DFT results

Compound  Space group  Theory  Remark  Total energy with respect to the P21/c structure [meV/atom]
WO$_{3}$  Pm$\bar{3}$m  DFT (PBEsol)  doubtful: it includes the strain energy of another functional's geometry  21.98
ZrS$_{2}$  P4$_{2}$/nmc  DFT-LDA  doubtful: it includes the strain energy of another functional's geometry  171.3